DFT results

| formula | case | theory | atomic-sphere-projected spin magnetic moment of the sulfur at 8.87 fs into the trajectory [μB] | atomic-sphere-projected spin magnetic moment of the sulfur at 19.83 fs into the trajectory [μB] | atomic-sphere-projected spin magnetic moment of the sulfur at 35.2 fs into the trajectory [μB] | atomic-sphere-projected spin magnetic moment of the sulfur at 53.36 fs into the trajectory [μB] | atomic-sphere-projected spin magnetic moment of the sulfur at 83.08 fs into the trajectory [μB] |
|---|---|---|---|---|---|---|---|
| initially adsorbate-free Mo(110) slab with S added at an areal density of 7.2 nm⁻² | recoil ejection of S from the surface, outward normal impulse on the sulfur atom, bound to the surface via 4 molybdenum neighbors and recessed 0.01 Å from the highest atom, recoil energy 6.345 eV, one trajectory in a 0.84 nm² cell at 0 K | r2SCAN molecular dynamics | 0.00 | 0.00 | 0.70 | 0.91 | 1.03 |